{"formula": "ZnAg2SiO4", "sg": "I-4", "xc": "MS0", "remark": "doubtful: it includes the strain energy of another functional's geometry", "formation energy [eV/atom]": -1.5}
{"formula": "Pt3RhZr2Si4", "sg": "P-4m2", "case": "neutral silicon vacancy defect (VSi) (site 3 of 3), periodic cell with 40 atoms", "xc": "DFT (PBEsol)", "density of states within about 0.4 eV of the Fermi level [states/eV per atom]": 0.343}
{"formula": "SnZrO4", "sg": "C2/c", "case": "(110) slab, d_slab = 9.2 Å", "xc": "rigid-ion Morse (force field)", "surface energy [J/m2]": 2.1}
{"formula": "Sn2Sc2Mg", "sg": "P4/mbm", "xc": "DFT (PBEsol)", "density of states within about 0.4 eV of the Fermi level [states/eV per atom]": 0.526}
{"formula": "InAgZr6", "sg": "Pm-3", "xc": "DFT (r2SCAN)", "density of states within about 0.4 eV of the Fermi level [states/eV per atom]": 0.926}
{"formula": "magnesium carbodiimide", "sg": "I-42d", "case": "(110) slab, d_slab = 12.6 Å", "xc": "MS1", "remark": "doubtful: it includes the strain energy of another functional's geometry", "surface energy [J/m2]": 0.4}
{"formula": "La2CoRhO6", "sg": "R-3", "xc": "DFT (r2SCAN)", "volume [Å³/atom]": 12}
{"formula": "HgCd2SSe2", "sg": "P3m1", "case": "(11-20) slab, d_slab = 10.6 Å", "xc": "HISS", "remark": "doubtful: it includes the strain energy of another functional's geometry", "surface energy [J/m2]": 0.3}
{"formula": "tantalum monoarsenide", "sg": "I4_1md", "xc": "DFT-LDA", "calculated gap between filled and empty levels [eV]": 0.000}
{"formula": "Mo2WTiSi8", "sg": "P4/mmm", "case": "neutral silicon vacancy defect (VSi) (next to 1 Mo, 5 Si and 4 Ti), periodic cell with 48 atoms", "xc": "hybrid DFT (HSE06)", "density of states within about 0.4 eV of the Fermi level [states/eV per atom]": 0.208}
{"formula": "Zn3CdMg2Te6", "sg": "P1", "xc": "DFT (r2SCAN)", "lattice constant a [Å]": 4.436, "lattice constant b [Å]": 7.301, "lattice constant c [Å]": 11.83}
{"formula": "FeAl6Si2", "sg": "P-62m", "case": "(10-10) surface, 17.3 Å film", "xc": "MACE-MPA-0 (machine-learned potential)", "surface energy [J/m2]": 0.9}
{"formula": "Al6GaIn3As6Sb4", "sg": "C2", "xc": "PET-OMat-S+D3(BJ) (machine-learned potential)", "formation energy [eV/atom]": -0.2}
{"formula": "AuIr2Y3Mg3", "sg": "P-62m", "case": "(10-10) slab, d_slab = 12.7 Å", "xc": "optB88-vdW", "density of states within about 0.2 eV of the Fermi level [states/eV per atom]": 0.630}
{"formula": "Zn2YbAs2", "sg": "P-3m1", "case": "(11-20) slab, d_slab = 4.1 Å", "xc": "DFT (PBEsol)", "ionization potential [eV]": 3.8}
{"formula": "Ga5CrTi6", "sg": "Immm", "xc": "SevenNet-0 (machine-learned potential)", "volume [Å³/atom]": 16}
{"formula": "ZnPS3", "sg": "R-3", "xc": "r²SCAN+D3(BJ)", "formation energy [eV/atom]": -0.6}
{"formula": "CrInS3", "sg": "Cmc2_1", "xc": "rVV10", "remark": "without LO-TO splitting", "highest zone-center phonon [cm-1]": 356}
{"formula": "Zr3Au", "sg": "P4/mmm", "xc": "DFT (r2SCAN)", "lattice constant a [Å]": 3.233, "lattice constant c [Å]": 8.246, "density [g/cm³]": 9.066, "mean distance to the nearest neighbour [Å]": 3.033, "shortest distance between two atoms [Å]": 2.986}
{"formula": "HgCd2S3", "sg": "Cmc2_1", "case": "(010) slab, d_slab = 3.6 Å", "xc": "DFT (PBEsol)", "electron affinity [eV]": 4.0}
{"formula": "Ac2MgO4", "sg": "I4/mmm", "case": "(100) slab, d_slab = 9.8 Å", "xc": "hybrid DFT (HSE06)", "calculated smallest direct gap [eV]": 3.103}
{"formula": "Al2GaP3", "sg": "P31m", "xc": "r²SCAN+D3(BJ)-ATM", "formation energy [eV/atom]": -0.7}
{"formula": "Cs2AsF5", "sg": "I4mm", "case": "(100) slab, d_slab = 13.2 Å", "xc": "DFT (r2SCAN)", "surface energy [J/m2]": 0.2}
{"formula": "W2Ti2CN", "sg": "I-4m2", "case": "(100) slab, d_slab = 8.4 Å", "xc": "hybrid DFT (HSE06)", "remark": "doubtful: it includes the strain energy of another functional's geometry", "surface energy [J/m2]": 2.3}